First-principles data

crystal  space group  method  remark  alloy formation enthalpy from the I4/m parent compounds Ba2CaRuSe6 and Ba2CaFeSe6 [meV per atom]
Ba4Ca2FeRuSe12  No. 12  SOGGA  doubtful: it includes the strain energy of another functional's geometry  -4.179